Calculated properties

Compound & System & Theory & Remark & Shift on doping of the fourth-lowest level into which the valence band edge splits (minority spin) [eV] & Spectral weight of the fourth-lowest level into which the valence band edge splits (minority spin) [%] \\
\hline
Mg-doped Si$_{3}$Ge (P-4m2, 2.08% of Si sites substituted, 7.5×10²⁰ cm⁻³) & ordered-alloy crystal, periodically repeated neutral dopant, C2v site next to 2 Si and 2 Ge, fixed undoped r2SCAN cell, no spin–orbit coupling & HSE06 on r2SCAN geometries & not checked against measurements; its carriers are neither clearly free nor bound; the valence band edge is ill-defined & 0.470 & 31 \\